Simulation summary

At the DFT-LDA level, YMnC₂ (yttrium manganese carbide) (No. 63) (spins up-up-down-down) shows a net spin moment of 0.00 μ_B/atom.